Computed values

According to r2SCAN+rVV10, Tl2Sc2US6 (space group C2/m, #12) has an electrons per atom (filled shells, Tl 6s) of 1.9, a band centre from the valence band top (filled shells, Tl 6s) of -4.81 eV, an electrons per atom (filled shells, Tl 6p) of 0.9, an electrons per atom (filled shells, Sc 3d) of 1.6, an electrons per atom (filled shells, U 6d) of 2.4 and an electrons per atom (filled shells, U 5f) of 2.9.
According to HSE06, monoclinic KDyW2O8 (remark: 4f levels left out) has a theoretical least direct gap of 5.19 eV, a theoretical band gap with spin-orbit coupling of 5.13 eV and a theoretical least direct gap with spin-orbit coupling of 5.14 eV.